Crystal & Space group & System & Method & Remark & Mean electron effective mass [m_e] & observed \\
\hline
ZnTe & F-43m & at 0.5 GPa & PBE+U & - & 0.09 & ZnTe (F-43m) at ambient pressure: electron mass = 0.12 m_e (average weighted mass) \\
ordered Rb$_{0.75}$K$_{0.25}$Cl & #221 & - & GGA-PBEsol & - & 0.43 & - \\
BaMg$_{2}$Sb$_{2}$ (barium magnesium antimonide) & #164 & external pressure of 3 GPa & LAK & - & 0.35 & - \\
Cs$_{2}$AgBiCl$_{6}$ double perovskite & - & - & MS2 & - & 0.38 & - \\
Ba$_{2}$Mg$_{4}$Bi$_{3}$As (barium magnesium bismuth arsenide) & #8 & - & GGA-PBEsol & - & 0.06 & - \\
Zn$_{3}$STe$_{2}$ & #119 & - & PBEsol+D3 & - & 0.12 & - \\
B$_{2}$NP & #115 & -1% biaxial strain parallel to (001) & MS2 & doubtful & 0.34 & - \\
ordered Na$_{1.75}$Li$_{0.25}$O & #215 & - & GGA-PBE & - & 0.34 & - \\